Computed values

Compound & Space group & Case & Theory & Remark & Result \\
\hline
BeCd$_3$Te$_4$ & I-42m & - & r²SCAN & - & V/N 31.6 Å^3/atom \\
LaAu$_3$In$_4$ & P4/mmm & neutral indium vacancy (VIn), 32-atom simulation cell, with respect to the elemental phases & r2SCAN+D3(BJ)-ATM & doubtful: it includes the strain energy of another functional's geometry & energy of formation 1.49 eV \\
GaAl3Sb4 & I-42m & neutral Al vacancy (site 2 of 2), 32-atom cell, from the pure elements & r2SCAN+SOC & doubtful: it includes the strain energy of another functional's geometry & energy of formation 2.59 eV \\
BaSr8Ca4 & - & (100) film, about 7 Å thick (on the ordered crystal's own axes), with Li for the outermost Ca & r²SCAN & doubtful & average DOS within approximately ±0.2 eV of the Fermi level 1.060 states/eV per atom \\
LaScNiS3 & P21/m & P substituting for S (4-fold site), 1 in 12 & HSE & - & calculated gap between the highest occupied and lowest unoccupied levels 0.000 eV \\
Y$_8$RuCu$_2$ & - & (110) film, thickness ≈ 10 Å, indices referred to the ordered cell, La substituted for the outermost Y & HSE & - & average DOS within approximately ±0.2 eV of the Fermi level 0.595 states/eV per atom; degree of spin polarisation around E$_F$ -0.54 %; maximum atom-resolved spin moment 0.203 Bohr magnetons \\
TaPt$_{12}$Al$_3$ & P4/mmm & neutral aluminum vacancy (VAl) (site 2 of 2), 32-atom simulation cell, with respect to the elemental phases & r²SCAN & - & energy of formation 3.44 eV \\
Ti$_3$Sn & Pm-3m & scandium incorporated on the titanium sublattice (ScTi), doped with 4.17% scandium & r²SCAN & - & average DOS within approximately ±0.4 eV of the Fermi level 1.330 states/eV per atom \\